## Ga2BNSb2 (Imm2)
hybrid DFT (HSE06) results
volume per atom: 19 A^3/atom

## Al$_{2}$CuRu (P6$_{3}$mc, no. 186)
HSE12s results
volume per atom: 14 A^3/atom